DFT results

1. In2Ge2O7 in Fd-3m: a fit to the RPA's screening (on r2SCAN's bands) inverse screening length μ 1.47 Å⁻¹
2. tetragonal strontium magnesium tungstate, (100) surface plane: r2SCAN E_surf 1.23 J m-2
3. orthorhombic Cu5CsS3: r2SCAN ρ 5.39 g cm⁻³, energy relative to competing phases 11 meV per atom, crystal binding energy relative to isolated atoms 3.70 eV/atom
4. Sc4AsTe3 in Cmmm: r2SCAN+rVV10 magnetic moment per atom 0.00 μB/atom
5. Ti2SnO6 (titanium tin oxide) in P4_2/mnm, tetragonal: HSE06 HSE06 Fermi surface complexity factor for electrons 1.2, smallest principal electron effective mass (HSE06) 0.65 m0, maximum eigenvalue of the electron effective mass tensor at the HSE06 level 1.94 m0, minimum vertical separation between the two lowest conduction bands near the CBM (HSE06) 0.47 eV, assured Fermi surface complexity factor for electrons from HSE06 1.2, assured DOS mass md* for electrons from HSE06 1.30 m0
6. Gd2Ni2In intermetallic in Cmmm, orthorhombic, (010) surface plane: r2SCAN *H2O adsorption energy ΔE from r2SCAN -0.74 eV, *NH3 adsorption energy ΔE from r2SCAN -0.78 eV, E_ads(H2O) − E_ads(NH3) (r2SCAN) 0.039 eV
7. LaNi3Zn2 intermetallic in P6/mmm, hexagonal: r2SCAN K0 122 GPa
8. Sc2RuAg intermetallic in Fm-3m, cubic: r2SCAN+rVV10 cell volume per atom 17.6 A^3/atom
9. GaSc6Te3S2 in C2/m, monoclinic: r2SCAN+rVV10 ΔHf -1.50 eV/atom
10. Cs2CdSe2 (cesium cadmium selenide) in Ibam, orthorhombic: rev-vdW-DF2 theoretical electronic band gap 1.86 eV
11. 2H-CuAlO2 in P63/mmc: r2SCAN+rVV10 magnetic moment per atom 0.00 μB/atom
12. U2Tc in Cmmm: r2SCAN K0 149 GPa
13. UCu4Si2 in Pnnm: r2SCAN K0 125 GPa
14. Ti2ZnN (titanium zinc nitride) in Cmcm, orthorhombic: r2SCAN elongation of the equilibrium crystal habit 1.01, equilibrium morphology flatness 1.166, surface area fraction of the dominant form on the equilibrium crystal shape 38 %, Wulff-averaged surface energy 1.89 J m-2, E_form (5 nm NP) -0.979 eV/atom, degree of sphericity of the equilibrium crystal habit 0.90
15. Ba4InTaO8 (barium indium tantalum oxide) in Cmmm, orthorhombic: r2SCAN magnetic moment per atom 0.00 μB/atom
16. TlAgTe2 (thallium silver telluride) in P4/nmm, tetragonal, (001) surface plane: r2SCAN+rVV10 E_surf 0.30 J m-2
17. K2SnTe2 in Cmc21: r2SCAN+rVV10 cell volume per atom 38.0 A^3/atom
18. Mg5Ag3 in Im-3m: r2SCAN ρ 4.91 g cm⁻³, energy relative to competing phases 33 meV per atom, crystal binding energy relative to isolated atoms 2.28 eV/atom, total density of states (TDOS) at EF 0.27 per eV per atom
19. Hf15PbGe16 in Cm: r2SCAN ρ 11.27 g cm⁻³, energy relative to competing phases 101 meV per atom, crystal binding energy relative to isolated atoms 5.56 eV/atom, total density of states (TDOS) at EF 0.31 per eV per atom
20. Cs2SiAs2 in Ibam, orthorhombic, (010) surface plane: band alignment in G0W0 (on r2SCAN's bands) (remark: about 0.5 eV less on a face of like energy) G0W0 ionization potential 2.98 eV, EA (G0W0, most stable surface) 0.72 eV
21. GaZnON in Pca2_1, orthorhombic: r2SCAN+rVV10 K0 174 GPa
22. MnBO3 in C2/c, monoclinic: r2SCAN, with faces that a learned potential relaxed and DFT didn't E_form of a 5 nm particle from MLFF-relaxed slabs not re-relaxed in DFT -2.249 eV/atom
23. Hg4CdSe5 in I-4, (110) surface: r2SCAN E_surf 0.26 J m-2
24. WRu3 intermetallic in P-6m2, hexagonal: r2SCAN ΔHf 0.08 eV/atom